First-principles data

Formula, Space group, System, Theory, Result
Fe2CoNi, Pmmm, "(110) surface, 4.1 Å film", PBE, average nearest-neighbor distance 2.358 Å; distance between the top and bottom atomic planes of the slab 2.198 Å; shortest interatomic distance 2.343 Å
(100) AgCa surface, "Cmcm, #63", 6.1 Å slab, PBE, average nearest-neighbor distance 3.011 Å; distance between the top and bottom atomic planes of the slab 4.106 Å; shortest interatomic distance 2.871 Å
(110) Hg2Mg surface, "I4/mmm, #139", 13.8 Å slab, PBE, average nearest-neighbor distance 2.977 Å; distance between the top and bottom atomic planes of the slab 11.44 Å; shortest interatomic distance 2.965 Å
(001) BLi2Pt3 surface, "P4332, #212", 5.1 Å slab, PBEsol, average nearest-neighbor distance 2.249 Å; distance between the top and bottom atomic planes of the slab 4.565 Å; shortest interatomic distance 2.050 Å
(010) InN6Sc5 surface, "Cmmm, #65", 6.8 Å slab, PBE, average nearest-neighbor distance 2.216 Å; distance between the top and bottom atomic planes of the slab 4.733 Å; shortest interatomic distance 2.177 Å
FeC2N2Te2, C2/m, "sheet, 1 layer", rev-vdW-DF2, average nearest-neighbor distance 1.529 Å; vertical distance between the top and bottom atoms 3.235 Å; length of lattice vector a 3.814 Å; lattice parameter b 10.94 Å
(0001) Lu surface, "P63/mmc, #194", 21.9 Å slab, PBE, average nearest-neighbor distance 3.388 Å; distance between the top and bottom atomic planes of the slab 19.12 Å; shortest interatomic distance 3.374 Å
hexagonal La2O3, P-3m1, "(11-20) surface, 7.8 Å film", PBEsol, average nearest-neighbor distance 2.291 Å; distance between the top and bottom atomic planes of the slab 5.951 Å; shortest interatomic distance 2.213 Å
(10-10) Bi2LaLi3 surface, "P-3m1, #164", 16.2 Å slab, PBEsol, average nearest-neighbor distance 2.868 Å; distance between the top and bottom atomic planes of the slab 15.15 Å; shortest interatomic distance 2.696 Å
(001) IrNbSi surface, "Pnma, #62", 10.9 Å slab, PBEsol, average nearest-neighbor distance 2.470 Å; distance between the top and bottom atomic planes of the slab 9.361 Å; shortest interatomic distance 2.358 Å
YSc5N6, C2/m, "(100) surface, 14.6 Å film", PBE, average nearest-neighbor distance 2.174 Å; distance between the top and bottom atomic planes of the slab 12.80 Å; shortest interatomic distance 2.100 Å
(11-20) Al2InN4Y surface, "R3m, #160", 7.8 Å slab, PBEsol, average nearest-neighbor distance 2.043 Å; distance between the top and bottom atomic planes of the slab 6.896 Å; shortest interatomic distance 1.884 Å
HfSnS4, Imma, "(110) surface, 7.7 Å film", PBEsol, average nearest-neighbor distance 2.439 Å; distance between the top and bottom atomic planes of the slab 5.893 Å; shortest interatomic distance 2.399 Å
(010) Ge4S2SeTe surface, "Cm, #8", 4.0 Å slab, PBEsol, average nearest-neighbor distance 2.499 Å; distance between the top and bottom atomic planes of the slab 2.534 Å; shortest interatomic distance 2.414 Å
(010) Co4Pd surface, "Immm, #71", 7.1 Å slab, PBE, average nearest-neighbor distance 2.424 Å; distance between the top and bottom atomic planes of the slab 5.368 Å; shortest interatomic distance 2.350 Å
(100) CuNi surface, "C2/m, #12", 6.2 Å slab, PBEsol, average nearest-neighbor distance 2.395 Å; distance between the top and bottom atomic planes of the slab 4.907 Å; shortest interatomic distance 2.340 Å
In2S3, "R-3m, #166", "2D slab, 2L", r²SCAN+D3(BJ), average nearest-neighbor distance 2.572 Å; vertical distance between the top and bottom atoms 15.00 Å; avg. interlayer spacing 8.991 Å
2H-LiNbS2, P63/mmc, "(11-20) surface, 5.1 Å film", PBE, average nearest-neighbor distance 2.415 Å; distance between the top and bottom atomic planes of the slab 3.712 Å; shortest interatomic distance 2.335 Å
NiRhCuAl, Pmm2, "(110) surface, 8.6 Å film", PBEsol, average nearest-neighbor distance 2.500 Å; distance between the top and bottom atomic planes of the slab 6.780 Å; shortest interatomic distance 2.437 Å
InTe, "R3m, #160", "2D slab, 3L", PBE+D3(BJ), average nearest-neighbor distance 2.815 Å; vertical distance between the top and bottom atoms 22.96 Å; avg. interlayer spacing 8.688 Å
FeI4Ni, "P21/m, #11", "2D slab, 1 ML", rVV10, average nearest-neighbor distance 2.788 Å; vertical distance between the top and bottom atoms 3.380 Å; length of lattice vector a 3.995 Å; lattice parameter b 13.90 Å
TaNbAsP, Pc, "(010) surface, 9.6 Å film", r2SCAN, average nearest-neighbor distance 2.504 Å; distance between the top and bottom atomic planes of the slab 8.870 Å; shortest interatomic distance 2.372 Å
GeBiSbTe4, R3m, "sheet, 2 layers", r²SCAN+rVV10, average nearest-neighbor distance 3.005 Å; vertical distance between the top and bottom atoms 24.89 Å; avg. interlayer spacing 13.99 Å
(110) zinc-blende GaP surface, "F-43m, #216", 13.5 Å slab, PBEsol, average nearest-neighbor distance 2.339 Å; distance between the top and bottom atomic planes of the slab 11.95 Å; shortest interatomic distance 2.318 Å
(010) AsIn3PSb surface, "Imm2, #44", 6.5 Å slab, PBEsol, average nearest-neighbor distance 2.622 Å; distance between the top and bottom atomic planes of the slab 5.161 Å; shortest interatomic distance 2.539 Å
Zr2OsCu, P4/mmm, "(110) surface, 6.9 Å film", PBE, average nearest-neighbor distance 2.748 Å; distance between the top and bottom atomic planes of the slab 4.707 Å; shortest interatomic distance 2.694 Å
(001) CrB-type BaPb surface, -, 12.0 Å slab, PBEsol, average nearest-neighbor distance 3.344 Å; distance between the top and bottom atomic planes of the slab 9.836 Å; shortest interatomic distance 3.014 Å
B11 ZrAg, P4/nmm, "(001) surface, 13.1 Å film", r2SCAN, average nearest-neighbor distance 2.891 Å; distance between the top and bottom atomic planes of the slab 11.10 Å; shortest interatomic distance 2.866 Å
(001) Ni2Pt surface, "P2/m, #10", 6.3 Å slab, PBEsol, average nearest-neighbor distance 2.495 Å; distance between the top and bottom atomic planes of the slab 4.091 Å; shortest interatomic distance 2.476 Å
Re3Ni, P63/mmc, "(0001) surface, 4.4 Å film", PBE, average nearest-neighbor distance 2.541 Å; distance between the top and bottom atomic planes of the slab 2.092 Å; shortest interatomic distance 2.524 Å
Hf2ZrC3, P-3m1, "(10-10) surface, 11.4 Å film", PBE, average nearest-neighbor distance 2.226 Å; distance between the top and bottom atomic planes of the slab 10.09 Å; shortest interatomic distance 2.137 Å
(001) LaMnSi2 surface, "Cmcm, #63", 4.0 Å slab, PBE, average nearest-neighbor distance 2.567 Å; distance between the top and bottom atomic planes of the slab 2.144 Å; shortest interatomic distance 2.395 Å